First-principles data

Formula, Space group, System, Theory, Remark, Result
ZrSiO4, "I41/amd, tetragonal", "H_i-Al_Si complex, charge -1, spin 1/2, about C1 symmetry, nucleus: O with 1 H at 0.98 Å, 1 Al at 1.78 Å and 2 Zr at 2.25 to 2.35 Å, 2.25 Å from the atom with the most spin", HSE06 hybrid DFT, this charge is never the stable one, smallest-magnitude principal value of the ¹⁷O hyperfine tensor 1.79 MHz; intermediate-magnitude principal value of the ¹⁷O hyperfine tensor 5.46 MHz; ¹⁷O HFC principal value A_ii (greatest in magnitude) 5.81 MHz; core correction A_1c to the ¹⁷O Fermi-contact hyperfine coupling -0.09 MHz
"amorphous SiOC (9 at.% C, no H, modeled as Si42C10O64)", -, "reaction Si-C + H2S → Si-SH + H-C of one molecule with one Si-C bond, at a representative 1.88 Å Si–C bond, with the attacked Si coordinated by 2 O and 2 C, and the leaving C by 4 Si at 87°, 109° and 139° to that bond", rev-vdW-DF2 on r²SCAN+rVV10 geometries, "barely checked against measurements; the glass is a bond-switching model; probably about 0.2 eV too low, to judge by coupled cluster on molecules", E(TS) − E(free molecule) − E(empty glass) 1.78 eV; E_a (from the molecule's lowest state next to the bond) 2.23 eV
"SiH3N(CH3)2_ad → N(CH3)2_ad + SiH3_ad on Mo-precovered Mo3Si(110) (Si-term., 17.7 Mo_ad/nm²)", -, surface cell area 1.35 nm², harmonic transition-state theory on r²SCAN+rVV10//rev-vdW-DF2, "the same calculation in rev-vdW-DF2 missed its lab check on clean surfaces' barriers; it may split as it lands; may be too fast, as any rise to the separated fragments isn't counted; further bonds break past the saddle", log10 k_f(200 °C) in s⁻¹ 12.3; log10 k_f(300 °C) in s⁻¹ 12.5; log10 k_f(400 °C) in s⁻¹ 12.7
reaction Si2H6* → 2 SiH3* on Si-terminated CoSi2(111) precovered with 2.7 (Cp) per nm², -, surface cell area 1.49 nm², r²SCAN+rVV10//rev-vdW-DF2, not checked against measurements; the search may have missed a lower arrangement of the layer, ΔE_rxn (species adsorbed separately) -0.78 eV